Simulation summary

1. zb-GaN:Mg,Sn with Mg on 25% and Sn on 25% of cation sites, zero stress, one Ga₂₄Mg₁₂Sn₁₂N₄₈ special quasirandom structure (SQS): PBEsol (remark: not checked against measurements) lattice parameter a 4.659 Å
2. zb-GaN:Sr,Sn with Sr on 16.7% and Sn on 16.7% of cation sites, zero stress, one Ga₃₂Sr₈Sn₈N₄₈ special quasirandom structure (SQS): LDA (remark: not checked against measurements) lattice parameter a 4.688 Å
3. planar-constrained hexagonal h-Al₀.₇₅Sc₀.₂₅N with 8.33% of the cations replaced by Zn and 8.33% by Hf, zero stress, one Al₂₈Sc₁₂Hf₄Zn₄N₄₈ special quasirandom structure (SQS): LDA (remark: not checked against measurements) lattice parameter a 3.421 Å, lattice constant c 4.290 Å
4. layered hexagonal (held flat) GaN with Zn on 16.7% of the cation sites and Si on 16.7% of the cation sites, clamped to the wurtzite phase's (0001) plane at +2% biaxial strain, one quasi-random Ga32Zn8Si8N48 cell: LDA (remark: not checked against measurements) lattice parameter a 3.186 Å, lattice constant c 4.768 Å